Simulation summary

With r2SCAN, we obtain for Sc2CrC2 [C2/m] a mean distance from Cr to its 3 nearest neighbours of 1.891 Å.